At the DFT-PBEsol level, monoclinic In<sub>4</sub>GaAlP<sub>6</sub> in Cm shows a shortest P–X distance (X in the first shell) of 2.391 Å and a d<sub>max</sub> from P to its first coordination shell of 2.533 Å.

At the DFT-PBEsol level, yavapaiite-type BaMoP<sub>2</sub>O<sub>8</sub> shows a shortest P–X distance (X in the first shell) of 1.520 Å and a d<sub>max</sub> from P to its first coordination shell of 1.562 Å.